{"formula": "Ba₃Cu₂O₄Cl₂", "sg": "Pmma, #51", "xc": "r2SCAN+U", "electrons per atom (filled shells, Ba 5p)": 5.9, "band centre from the valence band top (filled shells, Ba 5p) [eV]": -11.55, "electrons per atom (filled shells, Cu 3d)": 9.3, "band centre from the valence band top (filled shells, Cu 3d) [eV]": -3.78, "electrons per atom (filled shells, O 2p)": 5.3, "band centre from the valence band top (filled shells, O 2p) [eV]": -2.17}
{"formula": "Mn₄Ni₁₅In", "sg": "P4/mmm, #123", "xc": "r2SCAN", "resistivity times mean free path along worst axis [×10⁻¹⁶ Ω m²]": 16.2, "spin polarisation of current [%]": 52}
{"formula": "CaCuN", "sg": "P4₂/mmc, #131", "xc": "r2SCAN shifted to the HSE06 gap", "refractive index at long wavelengths": 2.84, "electronic permittivity": 8.04, "refractive index at 589 nm": 3.17, "birefringence at long wavelengths": 0.425, "birefringence at 589 nm": 0.503, "onset of direct absorption at 1 per μm [eV]": 1.45}
{"formula": "LaCe₂Ge", "sg": "P2₁/m, #11", "xc": "r2SCAN", "mean Bader charge (La) [e]": 1.25, "mean Bader charge (Ce) [e]": 0.25, "mean Bader charge (Ge) [e]": -1.74}
{"formula": "In₃SnSe₄", "sg": "I4/mmm, #139", "xc": "r2SCAN+rVV10", "electrons per atom (filled shells, In 5s)": 1.4, "band centre from the Fermi level (filled shells, In 5s) [eV]": -4.65, "electrons per atom (filled shells, In 5p)": 1.4, "electrons per atom (filled shells, Sn 5s)": 1.8, "band centre from the Fermi level (filled shells, Sn 5s) [eV]": -6.25, "electrons per atom (filled shells, Sn 5p)": 1.8}
{"formula": "Ca₂IrInC", "sg": "P4/mmm, #123", "xc": "r2SCAN", "reflectance (450 nm) [%]": 54, "reflectance (550 nm) [%]": 53, "reflectance (633 nm) [%]": 51, "reflectance (650 nm) [%]": 51}
{"formula": "Sr₃Au₃Zn₈", "sg": "C2/m, #12", "xc": "r2SCAN", "width of hyperbolic range [eV]": 0.00, "mean interband ε2 from 800 to 2500 nm": 49}
{"formula": "VO(AsO₄)", "sg": "Pnma, #62", "xc": "GW (G0W0@r2SCAN)", "theoretical band gap [eV]": 3.96}